monoclinic Cs2SrPb2Se4 (space group C2/m, monoclinic), biaxially strained by -1.5% in the (001) plane, cell otherwise fixed by r²SCAN+rVV10 → theoretical minimum direct band gap 1.400 eV
monoclinic Sn4Se5S3 (space group Cm, monoclinic) by DFT-PBEsol → theoretical band gap 0.25 eV
tetragonal CuO (cupric oxide) (space group P42/mmc, tetragonal), biaxial ε_∥ = +4.5%, (100) plane by DFT-r2SCAN → electronic density of states near the Fermi level (within about 0.2 eV) 0.570 states/eV per atom, average Fermi velocity 2.851 10⁵ m/s, strain-induced change in total energy 41.71 meV atom⁻¹, average in-plane normal stress (+ tensile, − compressive) 13.15 GPa
Ta2W3Mn (space group R-3m), on the lattice of Ta2V3Mn by DFT-r2SCAN → nearest-neighbor distance averaged over all atoms 2.594 Å, average of the 6 shortest interatomic distances from the W site 2.491 Å
RbCoSe2 (space group I-4m2) by HISS → theoretical band gap 0.00 eV
monoclinic InGaPSb (space group Cc, monoclinic) by PET-OMat-S (machine-learned potential) → ω_max(Γ) of the simulation cell 324.0 cm⁻¹, alloy formation enthalpy from the I-42d parent compounds In2PSb and Ga2PSb 5.973 meV atom⁻¹
RuNi2Cu (space group P-6m2), +1% biaxial strain in the (11-20) plane by HSE03 → electronic density of states near the Fermi level (within about 0.2 eV) 0.690 states/eV per atom, average Fermi velocity 4.840 10⁵ m/s, strain-induced change in total energy 2.549 meV atom⁻¹, average in-plane normal stress (+ tensile, − compressive) 3.420 GPa
WPt2Ni (space group Pmmm) by PET-OMat-S (machine-learned potential) (remark: without LO-TO splitting) → highest-frequency Γ mode without LO–TO splitting 207 cm⁻¹
HfCdGa2 (space group P4/mmm) by MS-PBEl → average volume per atom 17.9 Å³/atom
orthorhombic TiAg2 (space group Cmmm, orthorhombic), in the TiRu2 lattice by rVV10 → electronic density of states near the Fermi level (within about 0.2 eV) 0.859 states/eV per atom, spin polarization ratio near the Fermi energy 17.38 %, largest on-site spin moment 0.910 μB
BaAl2O4 (space group P6322) by rigid-ion Morse (force field) (remark: doubtful: the result may have an error that comes from the set-up or the analysis; without LO-TO splitting) → highest-frequency Γ mode without LO–TO splitting 909 cm⁻¹
orthorhombic WMoIrCo (space group Pmmm, orthorhombic), in the WMoIrPt lattice by SevenNet-l3i5 (machine-learned potential) (remark: without LO-TO splitting) → highest-frequency Γ mode without LO–TO splitting 146 cm⁻¹
Ba4N2HI (space group R-3m) by optB88-vdW → average volume per atom 28.5 Å³/atom
hexagonal TiTa3N4 (space group P-6m2, hexagonal) by DFT-PBEsol → phonon-induced electrical resistivity parallel to the basal plane at 300 K 25.40 μΩ·cm, e-ph resistivity at 300 K (I ∥ c) 307.1 μΩ·cm, electron-phonon coupling parameter 0.428, electron mean free path at 300 K 5.289 nm
HfTi5C6 (space group P-3m1) by DFT-PBEsol → lowest optical-branch frequency at the BZ center (negative for an imaginary mode) 103.9 cm⁻¹, phonon-induced electrical resistivity parallel to the basal plane at 300 K 14.02 μΩ·cm, e-ph resistivity at 300 K (I ∥ c) 14.49 μΩ·cm, electron-phonon coupling parameter 0.205, electron mean free path at 300 K 19.71 nm
tetragonal MgSc2Hf (space group P4/mmm, tetragonal) by DFT-PBEsol → elastic stiffness coefficient c13 47.33 GPa, elastic stiffness coefficient c33 85.09 GPa, elastic stiffness coefficient c44 58.16 GPa, Poisson's ratio (Voigt–Reuss–Hill average) 0.254, longitudinal sound velocity v_l (polycrystalline) 4.525 km s⁻¹, isotropic aggregate V_S 2.597 km s⁻¹
SrCa2As2 (space group P-3m1), +2.4% biaxial strain in the (0001) plane, other dimensions held by DFT-r2SCAN → nearest-neighbor distance averaged over all atoms 3.048 Å, distance from calcium to the closest atom in its first coordination shell 2.958 Å, longest Ca bond length in the first coordination shell 3.075 Å
trigonal SnTaAsO6 (space group P312, trigonal) by SOGGA → average volume per atom 11.8 Å³/atom
KRhO2 (space group P63/mmc) by MS2 → theoretical minimum direct band gap 2.261 eV
trigonal Sr3OS2 (space group P-3m1, trigonal) by mBEEF → m_h* (harmonic average over directions) 0.692 m_0
phenacite-type germanium nitride by DFT-r2SCAN → ε_s 9.3; vs experiment: Ge3N4 (phase not stated): static permittivity = 6.5 (film)
cubic NaCdP (space group F-43m, cubic) by r²SCAN+D3(BJ) → average volume per atom 21.1 Å³/atom
orthorhombic K4IBrCl2F4 (space group Amm2, orthorhombic) by r²SCAN0 → theoretical band gap 4.32 eV
tetragonal TaNbW4Mo2 (space group P-4m2, tetragonal) by DFT (LDA) → electronic density of states near the Fermi level (within about 0.2 eV) 0.423 states/eV per atom